First-principles data

* amorphous InGaZnO4 (cooled at 270 K/ps), In atom (with a share of the trapped electrons; neighbours O at 2.17, 2.23, 2.35 and 2.37 Å; nearest metal Ga at 2.71 Å; 1.99 Å from the defect) at an O vacancy (charge 0; the missing O was bonded to 1 In and 2 Ga; nearest metals Ga at 1.7 Å, In at 2.0 Å, Ga at 2.1 Å, Ga at 3.0 Å and Zn at 3.3 Å): HSE06 ΔSCF on r2SCAN geometries (remark: not checked against measurements; a learned potential made the glass) core-level In 3d binding-energy shift (relative to its element's mean in the defect-free film) -0.19 eV